Simulation summary

Within optB88-vdW, YBa2Ag3O6 (P4/mmm, no. 123) (pressure: 12 GPa) is found to have a density of states N(E) averaged over approximately E_F ± 0.4 eV of 0.101 states/eV per atom. Within r²SCAN, Sr2InBiO2Te3 (Cm, no. 8) is found to have a V/N of 28.2 Å³ per atom. PtSnMoS6 (P3m1) was studied in r²SCAN+rVV10, where its V/N equals 20.0 Å³ per atom. CaV4O10 (Pmm2, no. 25) (FM state) was studied in HLE17, where its density of states N(E) averaged over approximately E_F ± 0.4 eV equals 0.185 states/eV per atom, its spin polarization near the Fermi level equals 99.61 % and its highest spin magnetic moment among all atomic sites equals 0.936 μ_B. BaScCuSe3 (Cmcm) (+3% uniaxial strain along [100], other dimensions held) was studied in HSE, where its computed bandgap energy equals 1.62 eV. indium(III) tungstate (Pbcn, no. 60) was studied in r²SCAN+D3(BJ)-ATM, where its heat of formation equals -2.17 eV atom⁻¹. Within r²SCAN, Hg2SnGeSb3P (P1) (on the lattice of Hg2SnGeAs3P) (remark: doubtful: the gap is so narrow that the bands may be crossed or inverted) is found to have a computed smallest valence-to-conduction band gap at the same k-point of 0.357 eV. Within LDA, BaVCl6 (R-3) (spins up-up-down) is found to have a net magnetization of 0.04 Bohr magnetons per atom. Fe6GaTl (P4/mmm) (+1.5% biaxial strain in the (001) plane) was studied in HSE, where its density of states N(E) averaged over approximately E_F ± 0.2 eV equals 0.379 states/eV per atom, its spin polarization near the Fermi level equals -36.78 % and its highest spin magnetic moment among all atomic sites equals 3.000 μ_B. Within HSE, Zr2Ti2W3N7 (R3m, no. 160) is found to have a computed bandgap energy of 0.00 eV. C16H10CdN4O2 (P-1, no. 2) was studied in rVV10, where its harmonic average of the effective mass of holes over crystal directions equals 2.476 m0, its isotropic shear modulus μ (Hill approximation) equals 7.15 GPa, its aggregate Young's modulus Y (VRH) equals 19.10 GPa and its Poisson's ratio (Voigt–Reuss–Hill average) equals 0.335. Within r²SCAN, Mn3Cr5Fe3Si5 (R3m) (-3% biaxial strain in the (0001) plane) (remark: doubtful) is found to have a lattice parameter along the a axis of 7.868 Å, a unit cell dimension c of 10.14 Å, a mass per unit volume of 6.717 g/cm^3, an average nearest-neighbor distance ⟨d_NN⟩ of 2.384 Å, a min. Si–1NN distance of 2.325 Å and a longest Si–neighbour distance in the first coordination sphere of 2.934 Å. RbK2CoF5 (P4/mbm, no. 127) was studied in r²SCAN, where its net magnetization equals 0.33 Bohr magnetons per atom. Ca3SbBrCl2 (P4/mmm) was studied in r²SCAN, where its compression modulus equals 34 GPa. MgPdRuGe2 (I-4m2, no. 119) was studied in OFR2, where its density of states N(E) averaged over approximately E_F ± 0.2 eV equals 0.438 states/eV per atom. AgAl2Te4 (P-42m) was studied in r²SCAN, where its lattice parameter along the a axis equals 5.772 Å, its unit cell dimension c equals 6.716 Å, its mass per unit volume equals 4.988 g/cm^3 and its average nearest-neighbor distance ⟨d_NN⟩ equals 2.653 Å. Within SCAN+rVV10, cesium metaniobate (P4mm, no. 99) is found to have a heat of formation of -2.79 eV atom⁻¹. lanthanum orthotantalate (Cmc2_1, no. 36) (shear strain of +0.75% between the [001] and [100] directions) was studied in SevenNet-l3i5+D3(BJ) (machine-learned potential), where its strain energy per atom equals 0.218 meV/atom and its shear stress component equals 0.680 GPa. Sc4CoCu3 (P4/mmm, no. 123) was studied in GGA-PBEsol, where its density of states N(E) averaged over approximately E_F ± 0.2 eV equals 0.757 states/eV per atom, its spin polarization near the Fermi level equals -1.12 %, its magnetocrystalline anisotropy per atom (positive favours an easy axis over an easy plane) equals 0.002 meV/atom, its magnetocrystalline anisotropy energy density (positive for an easy axis) equals 0.019 MJ/m³, its orbital magnetic moment of the most magnetic element equals 0.032 μ_B and its isotropic shear modulus μ (Hill approximation) equals 44.67 GPa. Within r²SCAN, Li7TaO6 (R3) (+1% biaxial strain in the (10-10) plane) is found to have a V/N of 9.2 Å³ per atom. Sc8AlInBi2N4 (Imm2) (+1% biaxial strain in the (001) plane) was studied in r²SCAN, where its lattice parameter along the a axis equals 3.354 Å, its b equals 29.12 Å, its unit cell dimension c equals 5.706 Å, its mass per unit volume equals 5.812 g/cm^3, its average nearest-neighbor distance ⟨d_NN⟩ equals 2.450 Å and its min. In–1NN distance equals 3.114 Å. NbCo3Si4 (R3, no. 146) was studied in BLYP, where its V/N equals 13.4 Å³ per atom. Ti5Al2C3 MAX phase (under biaxial strain of +1% in the (11-20) plane) was studied in GGA-PBEsol, where its density of states N(E) averaged over approximately E_F ± 0.2 eV equals 0.338 states/eV per atom, its strain energy per atom equals 2.822 meV/atom and its direction-averaged in-plane stress σ_ip (positive for tension) equals 3.475 GPa. Within r²SCAN+rVV10, Ba2PdTe (R-3m, no. 166) is found to have a V/N of 38.4 Å³ per atom. alpha-TiPt (+4.5% [010] uniaxial strain) was studied in PBEsol+DMFT, where its long-time d-shell moment in the paramagnet (maximum over sites) equals 0.266 μ_B, its largest unscreened (instantaneous) d-shell local moment equals 1.621 μ_B and its quasiparticle mass enhancement equals 1.223. Within LDA, titanium disulphide (P6_3/mmc, no. 194) (remark: doubtful: it includes the strain energy of another functional's geometry) is found to have an E − E(C2/m) of -32.43 meV/atom. Sr2FePbO6 (I4/m, no. 87) was studied in CHGNet 0.3.0 (machine-learned potential) (remark: not the ground state; without LO-TO splitting), where its highest-frequency Γ mode without LO–TO splitting equals 521 cm^-1. Within r²SCAN+rVV10, Sn2H2Cl4 (P2_1/c, no. 14) is found to have a V/N of 24.6 Å³ per atom. Ge2Si3C2 (R3m, no. 160) was studied in r²SCAN+rVV10, where its density of states N(E) averaged over approximately E_F ± 0.4 eV equals 0.123 states/eV per atom. Within GGA-PBEsol, HfZr2Ru4Ge2Si2 (Immm, no. 71) (remark: without LO-TO splitting) is found to have a highest-frequency Γ mode without LO–TO splitting of 429 cm^-1. Within GGA-PBEsol, AgGa2S3Cl (Cm) is found to have a lowest q = 0 optical phonon frequency ν_opt (minus sign if imaginary) of 34.72 cm^-1. SrIn3 (Pm-3m) was studied in PET-MAD-S 1.6 (machine-learned potential), where its heat of formation equals -0.39 eV atom⁻¹.